Computed values

At the r2SCAN meta-GGA level, Ga3InZn4La2 [No. 115] shows an a of 4.346 Å and a c-axis length of 10.72 Å.